Computed values

r2SCAN molecular dynamics predicts that the recoil ejection of Si(NH2) from the surface of rearranged form of α-cristobalite SiO2(101) with NH2 (kick along the outward normal to the group Si(NH2) as a whole, which has 3 Si-O bonds to the surface and whose Si lies 2.35 Å below the highest atom, 1.63 nm² cell at 0 K, one trajectory after a recoil of 25.7 eV) has a net restoring force F acting on the recoiling Si(NH₂) at 54.18 fs of 1.42 eV/Å and a net restoring force F acting on the recoiling Si(NH₂) at 66.18 fs of 0.47 eV/Å.